DFT results

* SrAlP (P4/nmm): DFT (PBEsol) ΔH_f -0.6 eV atom⁻¹
* potassium copper arsenide (K4CuAs2) (R-3m): PET-OMat-S (machine-learned potential) ΔH_f -0.3 eV atom⁻¹
* magnesium mercury zinc telluride (Mg2HgZnTe4) (R3m): DFT (PBE) ΔH_f -0.6 eV atom⁻¹
* potassium vanadium molybdenum oxide (KV2MoO8) (C2/m): PBE+U ΔH_f -2.3 eV atom⁻¹
* AlB3N4 (Pmm2): PET-OMat-S (machine-learned potential) (remark: doubtful: it includes the strain energy of another functional's geometry) ΔH_f -0.9 eV atom⁻¹
* Pb2Zn5STe6 (R3m): DFT (PBE) ΔH_f -0.4 eV atom⁻¹
* Co4GeSi3 (P21): WC (remark: doubtful: it includes the strain energy of another functional's geometry) ΔH_f -0.5 eV atom⁻¹
* vanadium tungsten sulfide (VWS4) (Cm): PBE+D3(BJ) ΔH_f -1.0 eV atom⁻¹